With PBEsol on HSE06 geometries, we obtain for Sc on Al's site next to a vacancy of Al in wurtzite AlN (space group P63mc) (charge 0, spin 3/2, about Cs symmetry, nucleus: Sc with 4 N at 2.00 to 2.11 Å, part of the defect, 4.44 Å from the atom with the most spin) (remark: not checked against measurements) a scandium-45 quadrupole coupling constant (QCC) of -17.9 MHz.

Calculations on a lanthanum substitutional on zirconium paired with a scandium substitutional on hafnium in HZO (HfZrO$_4$) (space group Pc, No. 7) (polar orthorhombic phase, Hf and Zr in alternate (001) planes, charge -1, spin 1/2, about C1 symmetry, nucleus: Sc with 7 O at 2.03 to 2.40 Å, part of the defect, 2.09 Å from the atom with the most spin) with r²SCAN on HSE06 geometries (remark: not checked against measurements; this charge is never the stable one; the sign means little, as η is near 1) yield a scandium-45 quadrupole coupling constant (QCC) of -6.46 MHz.